First-principles data

Within DFT-PBEsol, AcN [P6$_{3}$mc, #186] (-0.75% isotropic strain within the (0001) plane) is found to have an atomic volume of 24.2 Å³/atom.